Simulation summary

crystal; space group; system; theory; result
NaMnF4; P21/c; (001) surface, 11.2 Å film; PBE; surface energy 0.2 J/m2
ordered GaSe0.5S0.5; -; ultrathin sheet; PBE; electron affinity 4.0 eV
monoclinic ordered GaAs0.6Sb0.4; Cm, no. 8; (010) surface plane, 4.2 Å thick film; SCAN; electron affinity 3.9 eV
monoclinic ordered Sn0.25Ge0.75O2; P2, no. 3; -; r2SCAN; volume 10 Å³/atom
monoclinic ordered SnMo0.5W0.5O5; Pm, no. 6; -; PET-OMAD-S (machine-learned potential); "shear modulus (Hill average) 14.85 GPa; Young's modulus (Hill average) 37.94 GPa; highest zone-centre vibration of the computed cell 1002 cm⁻¹; Poisson's ratio (Hill average) 0.278; longitudinal speed of sound in a polycrystal 3.086 km/s; transverse speed of sound in a polycrystal 1.712 km/s"
hexagonal MgLi5; P-6m2, no. 187; (11-20) surface plane, 4.6 Å thick film; PBEsol; "mean distance to the nearest neighbour 2.964 Å; distance between the film's outermost nuclei 3.242 Å; shortest distance between two atoms 2.954 Å"
orthorhombic ordered CdS0.5Se0.5; Pmn21, no. 31; (100) surface plane, 6.2 Å thick film; HSE06@PBE; calculated smallest direct gap 2.807 eV
monoclinic In6SbAs4P; Cm, no. 8; -; SevenNet-0 (machine-learned potential); bulk modulus 41 GPa